Computed values

We ran DFT-PBEsol on MoSi<sub>2</sub>C<sub>3</sub> in P3m1, no. 156 and found that its energy of formation is 0.0 eV per atom.

We ran optB88-vdW on 3R-molybdenum(IV) selenide in R3m, no. 160 and found that its energy of formation is -0.7 eV per atom. In the lab, MoSe2 (P63/mmc) shows a formation enthalpy of -234.4 kJ/mol (298 K, fluorine combustion calorimetry).

When HfSnS4 in P-421m is calculated with SevenNet-l3i5 (machine-learned potential), the energy of formation is -0.8 eV per atom.

We ran DFT (LDA) on SnGe7Se5Te2S in Pm (remark: doubtful: it includes the strain energy of another functional's geometry) and found that its energy of formation is -0.2 eV per atom.

When WZrTe<sub>8</sub> in P422, no. 89 is calculated with DFT-PBE, the energy of formation is -0.3 eV per atom.

When Zn<sub>2</sub>Mg<sub>2</sub>S<sub>3</sub>Se in P3m1, no. 156 is calculated with WC, the energy of formation is -1.1 eV per atom.

We ran DFT-PBE on Na3LiBr4 in P-43m and found that its energy of formation is -1.6 eV per atom.

When InSr<sub>3</sub> in Fm-3m, no. 225 is calculated with DFT-PBE, the energy of formation is -0.1 eV per atom.

We ran DFT (r2SCAN) on NbSiAs in P4/nmm, no. 129 and found that its energy of formation is -0.7 eV per atom.

When AlScN<sub>2</sub> in R-3m, no. 166 is calculated with PET-MAD-S 1.6 (machine-learned potential), the energy of formation is -1.8 eV per atom.

When Ti<sub>2</sub>Ca<sub>4</sub>SiGeO<sub>12</sub> in I4/mmm, no. 139 is calculated with MACE-MPA-0+D3(BJ) (machine-learned potential), the energy of formation is -3.1 eV per atom.

When SnTiSi<sub>2</sub>O<sub>8</sub> in P3m1, no. 156 is calculated with MACE-MPA-0 (machine-learned potential), the energy of formation is -2.6 eV per atom.

We ran DFT-PBEsol on palladium diarsenide (PdAs<sub>2</sub>) in C2/c, no. 15 and found that its energy of formation is -0.2 eV per atom.

We ran DFT-PBEsol on Zn4S3Te in Amm2 and found that its energy of formation is -0.7 eV per atom.

We ran SevenNet-0+D3(BJ) (machine-learned potential) on TiZrHf<sub>2</sub>Cl<sub>16</sub> in P1, no. 1 and found that its energy of formation is -1.9 eV per atom.

When NbTi<sub>2</sub>Hf<sub>2</sub>C<sub>4</sub>N in Imm2, no. 44 is calculated with DFT-PBEsol, the energy of formation is -1.1 eV per atom.